1. NH2 adsorbed on hydroxylated α-Al2O3(0001), with 5.1 terminal OH and 5.1 bridging OH per nm², coverage 0.73 per nm², reacted: NH3 (with H from the surface, unbound): RPBE-D3//r²SCAN+rVV10 (remark: not checked against measurements; other products may be lower) reactive adsorption energy E_ads vs. gas-phase adsorbate (more negative = stronger binding) -1.38 eV
2. zero-bias MIM junction of FE ZrO2(001) (Pca2_1) with W(110) on both sides, 8 cation planes thick, bcc W strained to fit the film, abrupt single-domain model, polarization counted from cubic fluorite, polarized from bottom to top, with one O moved from the film's outermost layer into the electrode at the bottom interface, one per 80 Å², neutral cell: RPBE on r²SCAN+rVV10 geometries (remark: the same calculation in r2SCAN+rVV10 missed its lab check) reaction energy for oxygen transfer from the film into the electrode 2.80 eV
3. cyclo[CH2CH2CH2CH2CH2] adsorbate on the Al-terminated (10-11) surface of Ni2Al3: rev-vdW-DF2 vibrational zero-point energy change accompanying adsorption -0.01 eV, q_ads (Bader) -0.10 e, adsorbate-induced work function change, one adsorbate per 1.21 nm² -0.23 eV, top harmonic vibrational frequency of the adsorbed species 2995 cm-1
4. hydroxylated In2O3 (bixbyite) (111), 3.4 bridging OH/nm^2, reaction O-H* + WF6 → O-WF5* + HF (first ligand exchange), in-plane supercell area 1.78 nm²: transition-state theory on HSE06-D3(BJ)//r²SCAN+rVV10 (remark: r2SCAN+rVV10 missed its lab check on barriers; other bonds change too; the products lie above the transition state) log10 of the surface reaction rate constant in s⁻¹, starting from the adsorbed state, at 100 °C 3.7, log10 of the surface reaction rate constant in s⁻¹, starting from the adsorbed state, at 200 °C 5.7, log10 of the surface reaction rate constant in s⁻¹, starting from the adsorbed state, at 300 °C 6.9, log10 of the surface reaction rate constant in s⁻¹, starting from the adsorbed state, at 400 °C 7.8
5. free-standing rutile (P42/mnm) TiO2(110) slab with 6 cation layers, 2×1 supercell, non-passivated, 2 N_O and 1 V_O in each 38 Å² cell, dopants placed in the second cation layer: r²SCAN+rVV10 (remark: not checked against measurements) mean count of cations coordinating N 3, average bond length d_avg at the N site 1.895 Å, average Bader charge of N -1.33 e, N–N NN distance 3.32 Å, distance from the O vacancy to the nearest N atom 4.00 Å, mean change in the vectors of bonds distant from the dopant sites 0.02 Å
6. amorphous In-Ga-Zn-O (In:Ga:Zn = 2:1:3), O atom (neighbours Ga at 1.92 Å (which has 4 O), In at 2.19 Å (6 O), In at 2.21 Å (5 O), In at 2.43 Å (6 O); 2.69 Å from the defect) at an O vacancy (charge +2; the missing O was bonded to 3 In and 1 Zn; nearest metals In at 2.2 Å, Zn at 2.4 Å, In at 2.4 Å, In at 2.5 Å and Zn at 2.8 Å), 1 eV line broadening, absolute energy scale set by the measured peak of ZnO: r²SCAN with half a core hole (remark: such values missed their lab check; a learned potential made the glass) O K-edge XANES onset energy at σ = 0.25 Mb 531.83 eV, E_centroid (O K-edge XAS, 528–548 eV) 538.25 eV, oxygen K-edge absorption peak energy (1st of 2 peaks) 534.3 eV, energy of the 2nd of 2 peaks in the O K-edge XANES 538.3 eV
7. monoclinic HfO2, Ti_Hf–Lu_Hf, charge 0, spin 1/2, about C1 symmetry, nucleus: Ti with 7 O at 1.82 to 2.24 Å, part of the defect, 2.08 Å from the atom with the most spin: DD-PBE0 on HSE06 geometries (remark: not checked against measurements) quadrupole coupling constant eQV_zz/h for titanium-47 21.7 MHz
8. bare Cu(111), C atom (bonded to 2 C and Si) of intact adsorbed SiPh(OMe)3, coverage 0.67 per nm²: PBEsol ΔSCF on r²SCAN+rVV10 geometries (remark: not checked against measurements) core-level C 1s binding-energy shift (relative to C bonded to 2 C and Si in gaseous SiPh(OMe)3, after adding the adsorbate-free surface's work function) -0.59 eV
9. amorphous In-Zn oxide (In:Zn = 1:5), O atom (of a hydroxyl; neighbours Zn at 2.03 Å (which has 4 O), Zn at 2.13 Å (5 O), In at 2.19 Å (5 O); H at 1.011 Å; 1.01 Å from the defect) at interstitial H (charge -1; as a hydroxyl; nearest metals Zn at 2.5 Å, Zn at 2.6 Å, Zn at 2.6 Å, Zn at 2.7 Å and In at 2.7 Å): r2SCAN (remark: not checked against measurements; a learned potential made the glass; it may ionize in a larger cell; metals trap two of the electrons, and in HSE06 such forms are almost never as stable as charge +1; includes a lasting rearrangement of the glass; without the cell's charged background, about 0.2 eV higher per unit of positive charge; with the core hole its sign may differ) initial-state O 1s core-level binding energy shift relative to the O average in the defect-free film 0.94 eV, O 1s binding energy shift without final-state effects, relative to the same atom in the absence of the defect 0.74 eV
10. Si–O bond cleavage in the silicon oxynitride cluster model Si(OH)3-OSi(NH2)3 by HF in aqueous solution, 3 extra explicit H2O, [etchant] = 1 M, associative pathway: ωB97M-V/C-PCM//B3LYP-D4 (remark: this method missed its lab check) Gibbs free energy of activation ΔG‡ at 25 °C for the greatest climb from the reactants or any previously reached minimum 42.6 kJ mol⁻¹, log10 k (Eyring, per bond, k in s⁻¹, 25 °C, 1 M etchant) 5.3
11. SiH3Cl* dissociation into SiH3* and Cl* on the Si-terminated (112) surface of tetragonal WSi2 with 16.9 preadsorbed F atoms per nm², slab cell with a surface area of 1.24 nm²: r²SCAN+rVV10//rev-vdW-DF2 (remark: the same calculation in rev-vdW-DF2 missed its lab check on clean surfaces' barriers; the layer has a lower arrangement that the search missed; the surface itself rearranges; the layer rearranges into a higher form than its reference, and a lower one may exist; may include a further rebuilding of the surface) apparent activation energy relative to the gas-phase reactant 3.93 eV
12. amorphous In-Ga-Zn-O (In:Ga:Zn = 1:4:1), O atom (neighbours Ga at 1.91 Å (which has 5 O), Ga at 2.02 Å (4 O), In at 2.32 Å (6 O), In at 2.35 Å (6 O); 1.75 Å from the defect) at an O vacancy (charge +2; the missing O was bonded to 3 Ga; nearest metals Ga at 1.6 Å, Ga at 2.3 Å, Ga at 3.0 Å, Ga at 3.2 Å and Ga at 3.3 Å): HSE06 ΔSCF on r²SCAN geometries (remark: not checked against measurements; a learned potential made the glass; includes a lasting rearrangement of the glass; without the cell's charged background, about 0.2 eV higher per unit of positive charge) O 1s binding energy relative to the average for oxygen in the defect-free film 0.06 eV
13. a single Si adatom on monolayer h-BN: transition-state theory on rev-vdW-DF2 with r²SCAN+rVV10's prefactor (remark: the same calculation in r2SCAN+rVV10 missed its lab check on barriers) single-path hopping rate in the most favorable direction at 25 °C 1.1e+06 s⁻¹, single-path hopping rate in the most favorable direction at 100 °C 2.9e+07 s⁻¹, single-path hopping rate in the most favorable direction at 250 °C 1.2e+09 s⁻¹, single-path hopping rate in the most favorable direction at 400 °C 9.7e+09 s⁻¹
14. Ti2CN [I4_1/amd], Sb_Ti, alloy with an ordered atomic arrangement: optB86b-vdW on r²SCAN geometries (remark: not checked against measurements) Sb impurity formation energy, referenced to bulk Sb and bulk Ti 7.45 eV
15. bare w-ZnO(10-10), surface Zn atom (bonded to 4 O; 1.1 Å below the adsorbate-free surface's top heavy atom) beside the adsorbed product of the step AlMe2* → AlMe* + Me* (earlier: AlMe3 monomer dissociates at its bond to Me), adsorbed at an areal density of 0.75/nm²: r²SCAN+rVV10 (remark: the product may have lower forms) smallest bond length d(Zn–O) 1.90 Å, maximum Zn–O bond length 2.06 Å
16. the aqueous cleavage of the Si-C bond of Si(OH)F2-CH2SiH3 (a cluster model of SiC or SiCO) by two HF, 3 further explicit waters, etchant at 1 mol/L, its parts already together, associative path: LC-ωPBE-D3(BJ)/SMD//B3LYP-D4 (remark: this method missed its lab check; the change with temperature is unreliable; B3LYP-D4 and ωB97M-V disagree, so the saddle may be misplaced) log10 of the per-bond transition state theory rate in s⁻¹ at 80 °C with 1 M preformed etchant complex -9.7